Calculated properties

Calculations on InAlSe3 (R-3) with SevenNet-0 (machine-learned potential) yield a minimum optical phonon frequency ω_min at the Γ point (imaginary modes negative) of 35.15 1/cm.
With PET-OMAD-S (machine-learned potential), we obtain for InAl2 (I4/mmm) (at 8 gigapascals) a minimum optical phonon frequency ω_min at the Γ point (imaginary modes negative) of 72.34 1/cm.
With PET-MAD-S 1.6+D3(BJ) (machine-learned potential), we obtain for InTaS2Se2 (Pm) (-0.5% biaxial strain in the (100) plane) a minimum optical phonon frequency ω_min at the Γ point (imaginary modes negative) of -62.67 1/cm.
Calculations on K2AuMnCl6 (P-3m1) with MACE-MPA-0 (machine-learned potential) yield a minimum optical phonon frequency ω_min at the Γ point (imaginary modes negative) of -88.32 1/cm.
Calculations on Co3Ni (P2/m) with MACE-MPA-0 (machine-learned potential) yield a minimum optical phonon frequency ω_min at the Γ point (imaginary modes negative) of 108.9 1/cm.
Calculations on ordered ZnS0.75Se0.25 (P3m1) with PET-OMAD-S (machine-learned potential) yield a minimum optical phonon frequency ω_min at the Γ point (imaginary modes negative) of 48.29 1/cm.
Calculations on Si3C2Ge (P63mc) with PET-OMat-S (machine-learned potential) yield a minimum optical phonon frequency ω_min at the Γ point (imaginary modes negative) of 53.47 1/cm.
Calculations on LaScSi2O7 (C2) with PBE yield a minimum optical phonon frequency ω_min at the Γ point (imaginary modes negative) of 75.14 1/cm.
Calculations on TaIrCo2 (P4/mmm) with PBE yield a minimum optical phonon frequency ω_min at the Γ point (imaginary modes negative) of 122.9 1/cm.
With PBE+D3, we obtain for GaAl2Sb3 (P3m1) a minimum optical phonon frequency ω_min at the Γ point (imaginary modes negative) of 47.49 1/cm.
Calculations on Ni3Au2Cd3 (Pmmm) with PBE yield a minimum optical phonon frequency ω_min at the Γ point (imaginary modes negative) of 56.29 1/cm.
With PET-MAD-S 1.6 (machine-learned potential), we obtain for In2Ga3BSb6 (P3m1) a minimum optical phonon frequency ω_min at the Γ point (imaginary modes negative) of 26.29 1/cm.
Calculations on alpha-lithium aluminium oxide (R-3m) with LDA yield a minimum optical phonon frequency ω_min at the Γ point (imaginary modes negative) of 266.1 1/cm, a one-third of the trace of the high-frequency dielectric tensor of 3.084, an isotropically averaged refractive index n(λ → ∞) of 1.756 and an extraordinary minus ordinary refractive index of -0.049. Experiment gives LiAlO2 (phase not stated) a refractive index of 1.624 (at 589 nm, in the basal plane).
Calculations on In2BAlN4 (Pm) with PBEsol yield a minimum optical phonon frequency ω_min at the Γ point (imaginary modes negative) of -407.5 1/cm.
With SevenNet-l3i5 (machine-learned potential), we obtain for HfO2 (hafnium(IV) oxide) (P42/nmc) a minimum optical phonon frequency ω_min at the Γ point (imaginary modes negative) of 33.40 1/cm.
With PBE, we obtain for ordered Mg0.5Cd0.5F2 (Cmmm) a minimum optical phonon frequency ω_min at the Γ point (imaginary modes negative) of 63.35 1/cm.